Simulation summary

According to DD-PBE0 on HSE06 geometries, the Ta-O pair (Ta_Hf–O_i) in ordered Hf0.5Zr0.5O2 (space group #7) (polar orthorhombic, layer-by-layer Hf/Zr ordering on (001), defect charge -2, total spin 1/2, defect point group ≈ C1) has a total spin-up minus spin-down population of the Hf atoms of 0.04 electrons, a total spin-up minus spin-down population of the O atoms of 0.25 electrons, a total spin-up minus spin-down population of the Ta atoms of 0.67 electrons and a total spin-up minus spin-down population of the Zr atoms of 0.04 electrons. According to DD-PBE0 on HSE06 geometries, a substitutional Y impurity at the Hf site (Y_Hf) in ferroelectric orthorhombic hafnium oxide (charge state 0, total spin 1/2, approximate point group C1) (remark: a lower, rearranged state exists; the defect's images may have set the spin's place; the electron may be partly the host's own) has a total spin-up minus spin-down population of the Hf atoms of -0.04 electrons, a total spin-up minus spin-down population of the O atoms of 1.04 electrons and a total spin-up minus spin-down population of the Y atoms of 0.00 electrons.